DFT results

* Rh₈₀Al₂₀ with an amorphous structure, melt-quenched: DFT (PBEsol) (remark: one sample is partly crystalline; a learned potential made the glass) separation of the closest pair of Al atoms 2.73 Å, shortest Al–Rh nearest-neighbor distance 2.36 Å, separation of the closest pair of Rh atoms 2.45 Å
* HfAl with an amorphous structure, melt-quenched: DFT (PBEsol) (remark: a learned potential made the glass) separation of the closest pair of Al atoms 2.46 Å, shortest Al–Hf nearest-neighbor distance 2.62 Å, separation of the closest pair of Hf atoms 2.66 Å
* cubic AlIr (space group Pm3̄m, No. 221), site-exchange disorder, long-range order parameter 0.75, where 1 is ordered and 0 random: DFT (PBEsol) (remark: a cell changed shape, which a film might not allow) minimum interatomic distance r_min for Al-Al pairs 2.49 Å, minimum Al–Ir nearest-neighbor distance 2.35 Å, minimum interatomic distance r_min for Ir-Ir pairs 2.59 Å
* tetragonal W₂N (space group I4₁/amd, No. 141), randomly distributed Al_W substitutional defects, 6.2 per 100 lattice sites, or 9% of the W sites: DFT (PBEsol) minimum interatomic distance r_min for Al-Al pairs 2.77 Å, minimum Al–N nearest-neighbor distance 1.96 Å, minimum Al–W nearest-neighbor distance 2.62 Å, minimum interatomic distance r_min for N-N pairs 2.75 Å, minimum N–W nearest-neighbor distance 2.05 Å, minimum interatomic distance r_min for W-W pairs 2.60 Å
* Ru₈₀Al₂₀ with an amorphous structure, melt-quenched: DFT (PBEsol) (remark: one sample is partly crystalline; a learned potential made the glass) separation of the closest pair of Al atoms 2.51 Å, shortest Al–Ru nearest-neighbor distance 2.40 Å, separation of the closest pair of Ru atoms 2.32 Å
* amorphous ScAl, melt-quenched: DFT (PBEsol) (remark: not fully relaxed; a learned potential made the glass) separation of the closest pair of Al atoms 2.52 Å, shortest Al–Sc nearest-neighbor distance 2.66 Å, separation of the closest pair of Sc atoms 2.82 Å
* Rh₆₅Al₃₅ with an amorphous structure, melt-quenched: DFT (PBEsol) (remark: a learned potential made the glass) separation of the closest pair of Al atoms 2.58 Å, shortest Al–Rh nearest-neighbor distance 2.33 Å, separation of the closest pair of Rh atoms 2.45 Å